Computed values

At the r2SCAN shifted to the HSE06 gap level, Ir2EuBa7O12 [R32, no. 155] shows a calculated offset of the absorption onset above the band gap of 0.02 eV and a direct absorption onset at α = 10 μm⁻¹ of 1.20 eV.